Simulation summary

- Zr2Ir3In2 (R-3m), Pt substituting for Ir (11-fold site), 8.33% Pt: r²SCAN mean density of states in a window of roughly ±0.4 eV centred on E_F 0.314 states/eV per atom
- IrGe2 (Fm-3m), (110) surface, 8.4 Å film: GGA-PBEsol work function Φ 4.79 eV
- Sn2Ge3SSe4 (Cm), neutral germanium monovacancy (site 2 of 3), 30-atom host supercell, chemical potentials taken from the elemental phases: GGA-PBEsol E_form 0.48 eV
- HgAsP (P3m1): mBEEF (remark: doubtful: it includes the strain energy of another functional's geometry) ΔE_f 0.10 eV atom⁻¹
- Mg2Pb5S5Se2 (Cm), neutral Se vacancy (next to 6 Mg), 42-atom cell, from the pure elements: GGA-PBEsol (remark: doubtful: it relaxed to a cell whose proportions differ from the given one's by over 8%) E_form 2.99 eV
- Mg2TaN3 (C2/c), (110) surface, 14.9 Å film: r²SCAN+SOC IP 4.42 eV
- RbAg3Se2 (P-3m1): GGA-PBEsol B_0 13 GPa
- VNi (P4/nmm), (101) facet, 10.3 Å thick layer: MVS mean density of states in a window of roughly ±0.2 eV centred on E_F 1.020 states/eV per atom